{"formula": "amorphous InGaZnO4 quenched at 3 K/ps", "case": "Ga atom (bonded to 5 O; 3.15 Å from the defect) at an O vacancy holding one H (charge +1; as H on metal; the missing O was bonded to 3 In and 1 Zn; nearest metals Zn at 2.0 Å, In at 2.0 Å, In at 2.7 Å, In at 3.1 Å and Ga at 3.3 Å)", "xc": "r2SCAN", "remark": "not checked against measurements; a learned potential made the glass; without the cell's charged background, about 0.2 eV higher per unit of positive charge; with the core hole its sign may differ", "initial-state Ga 1s binding-energy shift (relative to its element's mean in the defect-free film) [eV]": 0.03, "initial-state Ga 1s binding-energy shift (relative to the same atom without the defect) [eV]": 0.02}